First-principles data

crystal & space group & case & functional & remark & result \\
\hline
Ti2N & P42/mnm & substitutional Sb impurity at the Ti site & PBEsol on r2SCAN geometries & not checked against measurements; may not be converged with the cell's size & dissolution energy of Sb with elemental bulk Sb and Ti as reference states 4.28 eV \\
TaN & P-62m & C trapped at a vacancy of N & DFT (r2SCAN) & not checked against measurements; the lowest interstitial has a host atom off its site, which may take a high barrier to reach; in the undisturbed crystal it would dissolve less, bind to vacancies much more strongly and perhaps move faster & common logarithm of the vacancy content per matrix atom that puts half of the C in C–vacancy complexes at 100 °C -59.5; common logarithm of the vacancy content per matrix atom that puts half of the C in C–vacancy complexes at 400 °C -32.7; common logarithm of the vacancy content per matrix atom that puts half of the C in C–vacancy complexes at 800 °C -20.3 \\
freestanding (111)-oriented brookite (Pbca) TiO2 film 4 cation layers thick & - & indices for (a, b, c) = (9.2, 5.4, 5.1) Å, 7 H2O(ads) per 74 Å² on each side & r2SCAN+rVV10 & not checked against measurements; some molecules are loosely bound and turn easily; sensitive to the arrangement of H & magnitude of the vacuum-level step across the film 0.02 eV; IP − IP_bare (each from the bulk valence band edge and averaged over both faces) -0.62 eV \\
the gas-phase protolysis Hf(CH3O)(NH2)3 + NH3 → Hf(NH2)4 + CH3OH & - & - & PBE0-D3(BJ)//ωB97X-D3(BJ) & the same calculation in ωB97M-V missed its lab check on transition metals' reaction enthalpies & reaction enthalpy ΔHr (298 K) 75.5 kJ mol⁻¹ \\
hydroxylated m-HfO2(001) with 7.6 bridging OH per nm² & - & reaction O-H* + O-GaMe2* → (O)2GaMe* + CH4 (later ligand exchange; following O-H* + GaMe3 → O-GaMe2* + CH4; the grafted Ga is bonded to two O of the surface), periodic cell with a 1.06 nm² cross section & RPBE//r2SCAN+rVV10 & not checked against measurements & reaction energy at the most stable site found, to the separated products -0.79 eV \\
monoclinic ZrO2 & P21/c & interstitial Sb, in the lowest form on its migration path & DFT (PBEsol) & a rival form or path lies close; not checked against measurements & trace of the relaxation volume tensor for q = -1, EF at the VBM 26.6 Å^3; defect relaxation volume in charge state -1 at EF = E_CBM 25.6 Å^3 \\
RhAl & Pm-3m & solute Ti atoms, chemical potentials bounded by the elemental phases or spontaneous vacancy formation, competing compounds not considered & RPBE on r2SCAN geometries & the same calculation in r2SCAN missed its lab check; this route is in doubt & equilibrium activation energy for diffusion by the Rh vacancy mechanism, relative to its most stable site (Rh-rich limit) 8.12 eV; activation energy for Rh-vacancy-mediated diffusion at equilibrium under Al-rich conditions, referenced to the most stable site 3.36 eV \\
Hf0.5Zr0.5O2 (polar orthorhombic Pca2₁) doped with Zn on 3.12% of the cation sublattice and charge-balanced by vacancies on 1.56% of O sites & - & (111) thin film under +2% epitaxial strain, equal biaxial, one Zr16Hf15ZnO63 SQS supercell, single-domain, Cartesian 1 along the longest lattice vector of the polar cell, 3 along +P with fluorite as the zero of polarization & DFT (r2SCAN) & not checked against measurements & elastic stiffness constant C44 75 GPa; elastic stiffness constant C55 55 GPa; elastic stiffness constant C66 94 GPa \\
F-covered AlN(0001) (3 F per 4 topmost Al) & - & C atom (bonded to 3 H and Al) of intact adsorbed AlMe2Cl, θ = 1.00 nm⁻² & HSE06 ΔSCF on r2SCAN+rVV10 geometries & not checked against measurements; the slab has an unscreened polarization field; at best metastable, as a reacted form is lower; a bond of the surface opens & C 1s BE shift from the vapor-phase Me2AlCl value for C with bonds to 3 H and Al -0.32 eV \\
H_fcc/Ru(0001) at θ_H = 1 & - & Cl atom (bonded to Ga; one of 3 alike) of intact adsorbed GaCl3, θ = 0.99 nm⁻² & PBEsol ΔSCF on r2SCAN+rVV10 geometries & its lab check passed, but had no case like this & Cl 2p3/2 binding energy (referenced to the Fermi level, calibrated to one measured line) 197.63 eV \\
theta-Al2O3 & - & complex of H in an interstitial position and an Al vacancy, charge -1, spin 1/2, on the Al site with 4 O at a mean 1.77 Å, about Cs symmetry, nucleus: Al with 4 O at 1.75 to 1.80 Å, 4.32 Å from the atom with the most spin, mean of 2 alike & PBEsol on HSE06 geometries & - & ²⁷Al quadrupolar coupling constant 5.47 MHz; spin density integrated over the atom's Voronoi cell 0.001 electrons \\
Si2H6* → 2 SiH3* step on the Co/Si-terminated CoSi(100) surface at a precoverage of 3.4 CO per nm² & - & simulation cell of 1.17 nm² in the surface plane & harmonic transition-state theory on rev-vdW-DF2 & this method missed its lab check on clean surfaces' barriers & log10 of the reverse rate coefficient in s⁻¹ per surface site at 300 °C, for unit coverages of the reacting species 4.6; log10 of the reactive sticking coefficient at 300 °C, neglecting site blocking by the layer 0.0 \\
reaction NiCp(NO)(g) + 11 O3(g) → Ni(s) + 5 CO2(g) + 3/2 H2(g) + NO(g) + 11 O2(g) + H2O(g) & - & - & r2SCAN+rVV10//rev-vdW-DF2 & this method missed its lab check, putting depositions too far uphill & electronic contribution to the reaction energy -41.49 eV; free energy change of the reaction at 200 °C, 1 bar of each gas -46.59 eV; free energy change of the reaction at 300 °C, 1 bar of each gas -47.64 eV; free energy change of the reaction at 400 °C, 1 bar of each gas -48.67 eV \\
gaseous Ni(CO)2(PMe3) & - & name: dicarbonyl(trimethylphosphine)nickel & binary-encounter-Bethe (BEB) theory on G0W0 levels//ωB97X-D3(BJ) & not checked against measurements & kiz (Maxwellian, Te = 2 eV) 1.1e-15 m³/s; kiz (Maxwellian, Te = 3 eV) 6e-15 m³/s; kiz (Maxwellian, Te = 5 eV) 3.2e-14 m³/s; kiz (Maxwellian, Te = 10 eV) 1.6e-13 m³/s \\
clean GaAs(111)A-2×2 & - & reaction AsH3(g) → AsH2* + H* (dissociative adsorption; AsH2 goes to the Ga atom and H to the As atom) at two bonded surface atoms (bare Ga and bare As), 1.66 nm² cell & r2SCAN+rVV10 & - & net charge of the reacting Ga atom from Bader analysis of the transition state 0.69 e; net charge of the reacting H atom from Bader analysis of the transition state 0.00 e \\
regular Si–O bond near the m-HfO2(001)/a-SiO2 interface & - & 0.6 Å into the amorphous SiO2 from interface 1, total charge 0, reaction: Si-O + HF → Si-F + H-O & r2SCAN+rVV10 & one path at one site in one model; the bonds that change differ from those named; an end point may not be fully relaxed; the path dips below its end; not checked against measurements & activation energy for the reverse reaction, Ea,r 1.01 eV; energy difference between final and initial states, E_f − Ei 0.59 eV \\